Crystal  Space group  Case  Theory  Remark  Result
Sn2Ni3Ag2(0 1 0) slab  Cm  slab thickness = 10.0 Å  r²SCAN+rVV10  -  electronic density of states near the Fermi level (within about 0.2 eV) 0.609 states/eV per atom
Hf2TiMoC4  C2/m  (010) surface, 7.9 Å film  DFT-PBEsol  -  electronic density of states near the Fermi level (within about 0.2 eV) 0.331 states/eV per atom
Cr2SeTe  P4mm  sheet, 1 layer  rev-vdW-DF2  doubtful  electronic density of states near the Fermi level (within about 0.2 eV) 0.762 states/eV per atom; spin polarisation in the vicinity of the Fermi level 46.93 %
NiAs-type CuSn(10-10) slab  P63/mmc  slab thickness = 14.2 Å  PBE+D3(BJ)  doubtful  electronic density of states near the Fermi level (within about 0.2 eV) 0.383 states/eV per atom
NiFe2(1 1 0) slab  I4/mmm  slab thickness = 8.8 Å  DFT-PBE  -  electronic density of states near the Fermi level (within about 0.2 eV) 1.019 states/eV per atom; spin polarisation in the vicinity of the Fermi level -58.39 %; maximum local spin moment 2.880 Bohr magnetons
MoTaN2  -  film, in (10-10) orientation,, approximately 8 Å thick, with As on the outermost N sites  DFT (r2SCAN)  -  electronic density of states near the Fermi level (within about 0.2 eV) 0.536 states/eV per atom
InBP2  P3m1  -  DFT (LDA)  -  electronic density of states near the Fermi level (within about 0.2 eV) 0.123 states/eV per atom
nickel monosilicide  -  film, in (100) orientation,, approximately 10 Å thick, with Ge on the outermost Si sites  RPBE  -  electronic density of states near the Fermi level (within about 0.2 eV) 0.422 states/eV per atom
FeNi(1 1 0) slab  P4/nmm  slab thickness = 5.3 Å  DFT-PBE  -  electronic density of states near the Fermi level (within about 0.2 eV) 1.165 states/eV per atom; maximum local spin moment 2.913 Bohr magnetons
niobium diselenide  P63/mmc  -  DFT (LDA)  -  electronic density of states near the Fermi level (within about 0.2 eV) 0.853 states/eV per atom
zirconium disilicide  Fddd  -  DFT-PBEsol  -  electronic density of states near the Fermi level (within about 0.2 eV) 0.341 states/eV per atom
V4TiSi3(1 0 1) slab  I4/mcm  slab thickness = 6.3 Å  DFT-PBE  -  electronic density of states near the Fermi level (within about 0.2 eV) 1.028 states/eV per atom
gamma-nickel(0 0 1) slab  -  slab thickness = 12.1 Å  DFT-PBE  -  electronic density of states near the Fermi level (within about 0.2 eV) 1.633 states/eV per atom; spin polarisation in the vicinity of the Fermi level -78.99 %; maximum local spin moment 0.713 Bohr magnetons
face-centered cubic silver(0 0 1) slab  -  slab thickness = 10.1 Å  LDA (VWN)  -  electronic density of states near the Fermi level (within about 0.2 eV) 0.257 states/eV per atom
bcc Fe  Im-3m  (110) surface, 6.0 Å film  BLYP  -  electronic density of states near the Fermi level (within about 0.2 eV) 1.066 states/eV per atom; spin polarisation in the vicinity of the Fermi level -66.25 %; maximum local spin moment 2.769 Bohr magnetons
WTaN2(1 0 0) slab  Imm2  slab thickness = 8.8 Å  DFT-PBE  -  electronic density of states near the Fermi level (within about 0.2 eV) 0.363 states/eV per atom
TiHfGe2Si2  F222  -  r²SCAN+rVV10  -  electronic density of states near the Fermi level (within about 0.2 eV) 0.327 states/eV per atom
HfZrN2  Pmmn  (100) surface, 7.9 Å film  DFT-PBE  -  electronic density of states near the Fermi level (within about 0.2 eV) 0.520 states/eV per atom
alpha-tungsten(1 1 1) slab  -  slab thickness = 10.9 Å  LDA (VWN)  -  electronic density of states near the Fermi level (within about 0.2 eV) 0.472 states/eV per atom
WHfN2(11-20) slab  P-6m2  slab thickness = 4.4 Å  DFT (r2SCAN)  -  electronic density of states near the Fermi level (within about 0.2 eV) 0.772 states/eV per atom
Cu2Pd5  C2/m  -  DFT-PBEsol  -  electronic density of states near the Fermi level (within about 0.2 eV) 1.271 states/eV per atom
MgBaSi  P4/nmm  -  DFT-PBEsol  -  electronic density of states near the Fermi level (within about 0.2 eV) 0.125 states/eV per atom
copper  -  film, in (0001) orientation,, approximately 13 Å thick  DFT-PBE  -  electronic density of states near the Fermi level (within about 0.2 eV) 0.353 states/eV per atom
δ-SnAu(10-10) slab  P63/mmc  slab thickness = 7.6 Å  DFT-PBE  doubtful  electronic density of states near the Fermi level (within about 0.2 eV) 0.602 states/eV per atom
Al2NiPt(1 0 0) slab  Pmn21  slab thickness = 6.2 Å  DFT-PBEsol  -  electronic density of states near the Fermi level (within about 0.2 eV) 0.457 states/eV per atom
BaFe2S4  I4/m  -  r²SCAN+rVV10  -  electronic density of states near the Fermi level (within about 0.2 eV) 0.605 states/eV per atom
PdRh(1 1 0) slab  P4/mmm  slab thickness = 11.5 Å  DFT-PBEsol  -  electronic density of states near the Fermi level (within about 0.2 eV) 1.860 states/eV per atom
Ta2SiS2  R-3m  two-dimensional (2D) nanosheet, layer count 2  DFT (LDA)  -  electronic density of states near the Fermi level (within about 0.2 eV) 0.359 states/eV per atom
gold(1 1 1) slab  Im-3m  slab thickness = 17.8 Å  WC  -  electronic density of states near the Fermi level (within about 0.2 eV) 0.307 states/eV per atom
AlCu3(1 0 0) slab  Pmmn  slab thickness = 6.3 Å  DFT (r2SCAN)  -  electronic density of states near the Fermi level (within about 0.2 eV) 0.403 states/eV per atom
Hf2Ag  I4/mmm  (001) surface, 17.7 Å film  DFT (r2SCAN)  -  electronic density of states near the Fermi level (within about 0.2 eV) 0.993 states/eV per atom
VNb(0 1 0) slab  Cmmm  slab thickness = 4.6 Å  DFT-PBEsol  -  electronic density of states near the Fermi level (within about 0.2 eV) 1.478 states/eV per atom